Calculated properties

| crystal | symmetry | method | ΔE_f [eV per atom] |
|---|---|---|---|
| KAgF3 | Pnma | DFT-r2SCAN | -2.0 |